Calculated properties

step with initial state CH* and final state C* + H* on Mo (110) by harmonic transition-state theory on optB88-vdW//rev-vdW-DF2 (remark: the same calculation in rev-vdW-DF2 missed its lab check on barriers) → log10 of the rate constant of the forward reaction in s⁻¹ at 200 °C 1.6, log10 of the rate constant of the forward reaction in s⁻¹ at 300 °C 3.6, log10 of the rate constant of the forward reaction in s⁻¹ at 400 °C 5.0, log10 of the reverse rate coefficient in s⁻¹ per surface site at 300 °C, for unit coverages of the reacting species 3.5
surface decomposition of Ru(CH3CH)* to Ru* + CH3CH* over Ru(10-11) by harmonic transition-state theory on r²SCAN+rVV10//rev-vdW-DF2 (remark: the same calculation in rev-vdW-DF2 missed its lab check on barriers; an earlier saddle may be higher) → log10 of the rate constant of the forward reaction in s⁻¹ at 200 °C 10.0, log10 of the rate constant of the forward reaction in s⁻¹ at 300 °C 10.5, log10 of the rate constant of the forward reaction in s⁻¹ at 400 °C 10.9, log10 of the reverse rate coefficient in s⁻¹ per surface site at 300 °C, for unit coverages of the reacting species 8.1